We ran HSE06 on Os at the Si position (Os_{Si}) in alpha-quartz silica in P3_221 (N↑ − N↓ equivalent to 1 μB at q = +1 and 0 μB at q = 0) (remark: the spin is unsure; such energies were too low in their lab check) and found that its vertical emission energy for radiative capture of an electron by the defect in charge state +1 is 3.52 eV, its vertical photoionization energy for electron emission from charge state 0 is 5.78 eV, its photon energy of vertical emission on hole capture at charge 0, if radiative is 2.04 eV and its vertical absorption energy for exciting a valence band electron to the defect at charge +1 is 4.30 eV.
We ran HISS on C at the O position (C_{O}) in baddeleyite-type hafnium oxide (oxygen site having 3 hafnium neighbours, mean distance 2.08 Å, excess of spin-up over spin-down worth 0 μB at charge +2 and 1 μB at charge +1, charge +2 relaxed to a metastable form) (remark: one charge is never the lowest (negative U); the spin is unsure; a lower electronic state was found; the host also self-traps holes; such values missed their lab check) and found that its photon energy of vertical emission on hole capture at charge +1, if radiative is 1.96 eV and its vertical absorption energy for exciting a valence band electron to the defect at charge +2 is 4.60 eV.
When an In vacancy defect (Vac_{In}) in bixbyite indium oxide in Ia-3 (In site with 6 O ligands, mean bond length 2.19 Å, net spin moment 3 μB when the charge is +2 and 2 μB when it is +1) is calculated with HSE06 (remark: the same atoms are lower as another defect; the spin is unsure; such energies were too low in their lab check), the vertical emission energy for radiative capture of an electron by the defect in charge state +2 is 0.94 eV.
When Pd at the Ga position (Pd_{Ga}) in wurtzite gallium nitride (N↑ − N↓ equivalent to 2 μB at q = +1 and 3 μB at q = 0) is calculated with r2SCAN (remark: such energies were too low in their lab check), the vertical emission energy for radiative capture of an electron by the defect in charge state +1 is 1.70 eV and the vertical absorption energy for exciting a valence band electron to the defect at charge +1 is 0.67 eV.